Simulation summary

Task: estimate the r2SCAN result for Y₂InGaAl₃P₇ in No. 8.
Answer: average distance from the P site to its first coordination shell 2.448 Å